Computed values

HfO2, tetragonal, S.G. P42/nmc, 6.25% of cation sites occupied by Ce, epitaxially strained to the (111) plane of the polar phase at +2% biaxial strain, in its own lowest-energy orientation, single Hf30Ce2O64 SQS by r2SCAN meta-GGA (remark: the same calculation in r2SCAN+rVV10 missed its lab check; the tetragonal cell is distorted, and is tetragonal only on average) => mean static dielectric constant at fixed strain 25.3, out-of-plane static permittivity at fixed strain, fourfold axis about 55° from the film normal 24.8, smallest eigenvalue of the static εr tensor at zero strain change 19.3, intermediate principal static dielectric constant at constant strain 27.5, largest principal static εr at constant strain 29.2
adsorbed F atom on the bare (110) surface of tungsten, surface concentration 0.88E14 cm-2 by r2SCAN+rVV10 => adsorbate charge state from Bader charge analysis (net charge, electron gain negative) -0.73 e, change in work function on adsorption (ΔΦ) 0.03 eV, size of the Hirshfeld-partitioned spin moment on the adsorbed species 0.00 μ_B
polar orthorhombic (Pca21) ZrO2 with Si on 6.25% of the cation sites, (111) film at +1% biaxial strain, one quasi-random Zr30Si2O64 cell, uniform polarization reversal with the polar and spacer layers swapping roles by DFT (PBEsol) (remark: not checked against measurements; the polar phase is strongly distorted) => ferroelectric switching barrier 18.6 meV per formula unit, total energy change on polarization reversal with the dopant configuration frozen 0.0 meV per formula unit, switched charge density along c divided by two (Ps) 39.3 μC cm⁻²
a-HfO2 (6.7 OH/nm²), reaction O-H* + Hf(MeCp)2Me2 → O-Hf(MeCp)Me2* + MeCpH (Hf(MeCp)2Me2 = dimethylbis(methylcyclopentadienyl)hafnium) at a full inhibitor layer of butanethiol (bound by BuSH + OH* → C4H9S* + H2O; 3.3 per nm²), less one molecule per cell,, simulation cell cross-section 1.19 nm² by r2SCAN+rVV10 (remark: not checked against measurements; one patch of a glass that a learned potential made; the separated products may be too high) => reaction energy from the separated reactants to the separated products -0.34 eV
α-quartz SiO2 [P3221], C on O's site next to C on Si's site, charge +1, C1 symmetry, local vibrational mode: the 3rd highest of 3 by HSE06 at r2SCAN's lattice (remark: its lab check passed, but had no case like this; may lie within the host's longitudinal optical band) => ω_harm 1329 1/cm
Zr2Al [I4/mcm] by TASK (remark: not checked against measurements) => ρ₀λ product along a (constant mean free path approximation) 16.6 ×10⁻¹⁶ Ω m², c-axis ρ₀λ figure of merit in the constant-mean-free-path approximation 10.2 ×10⁻¹⁶ Ω m², orientation-averaged ρ₀λ figure of merit in the constant-mean-free-path approximation 13.7 ×10⁻¹⁶ Ω m²
SF6* on hexagonal La2O3(0001) hydroxylated to 10.0 OH per nm², associative (non-dissociative) adsorption at 0.83 nm⁻² by RPBE-D3//r2SCAN+rVV10 (remark: not checked against measurements; one of several forms of this termination; the surface is metastable, as it has a lower form; at best metastable, as a reacted form is lower in r2SCAN+rVV10) => adsorption energy, negative when adsorption is favourable -0.25 eV
aqueous cleavage of the Ti-O bond of Ti(OH)3-OSi(OH)3 (a cluster model of a silicate of Ti) by water, +3 explicit H2O, pure H2O, hydrolysis by ωB97M-V/C-PCM//B3LYP-D4 (remark: this method missed its lab check; the metal has fewer neighbors than in many solids, so may react far more easily than its film; the metal may hold too few waters; ωB97M-V's barriers on metals are below measured ones; forms with a further bridge, which can be much lower, were left out) => ΔG‡(25 °C, largest rise from reactants or any earlier minimum) 33.7 kJ/mol, log10 of the reaction rate per bond in 1/s from the Eyring equation for pure water at 25 °C 6.9
rutile-type TiO2–SiO2 superlattice with (101) interfaces, bilayer period of 2 + 2 cation planes, zero-stress P21/c phase, directions indexed as in ideal rutile by r2SCAN+rVV10 (remark: not checked against measurements) => unit-cell dimension a 4.366 Å, unit-cell dimension b 4.372 Å, cell parameter along the c axis 2.835 Å, formula unit volume Vfu 27.05 Å³, maximum lattice angle deviation from 90° 0.6 deg
hcp Ru asymmetric GB, 77°, (9 -5 -4 -3)/(-3 8 -5 -7) by r2SCAN + Landauer transport (remark: this method missed its lab check) => area-specific resistance 0.704 fΩ m², R̄ (incident from (9 -5 -4 -3) grain) 51.0 %, R̄ (incident from (-3 8 -5 -7) grain) 54.7 %, areal Landauer conductance 0.7506 ×10¹⁵ S/m²
surface reaction CHC_ads → C2_ads + H_ads on single-crystal Cu(111) by harmonic transition-state theory on optB88-vdW//rev-vdW-DF2 (remark: the same calculation in rev-vdW-DF2 missed its lab check on barriers) => log10(k1/s⁻¹), forward step, T = 200 °C -1.6, log10(k1/s⁻¹), forward step, T = 300 °C 0.9, log10(k1/s⁻¹), forward step, T = 400 °C 2.7, log10 of the reverse rate coefficient in s⁻¹ per surface site at 300 °C, for unit coverages of the reacting species 5.5
amorphous Al2O3 with 7.2 OH per nm², MoCl5 adsorbed on a full inhibitor layer of acetylacetone (enol) (bound by Hacac + OH* → C5H7O2* + H2O; 3.6 per nm²), 1.11 nm² cell, gas at 10 Pa by transition-state theory on rev-vdW-DF2//r2SCAN+rVV10 (remark: not checked against measurements; one patch of a glass that a learned potential made; the adsorbed precursor is ionized, so this holds only at about one per cell; the slab has a lower form; with estimated vibrations) => log10 of the fractional coverage of physisorbed or chemisorbed intact molecules in equilibrium with the gas at 400 °C, not counting reactions -7.5